Computed values

An In atom (with a share of the trapped electrons; neighbours O at 2.16, 2.18, 2.20 and 2.29 Å; nearest metal Ga at 2.64 Å; 2.96 Å from the defect) at interstitial H (charge -1; as a hydroxyl; nearest metals Zn at 2.7 Å, In at 2.8 Å, Ga at 2.8 Å, In at 3.0 Å and Zn at 3.1 Å) in InGaZnO4 in a low-density amorphous state at 5.24 g/cm³ was studied in LAK on r2SCAN geometries (remark: such values missed their lab check, which had only other elements; a learned potential made the glass; metals trap two of the electrons, and in HSE06 such forms are almost never as stable as charge +1; includes a lasting rearrangement of the glass), where its ¹¹⁵In nuclear quadrupole coupling constant (C_Q) equals -286 MHz and its electric field gradient asymmetry parameter equals 0.23.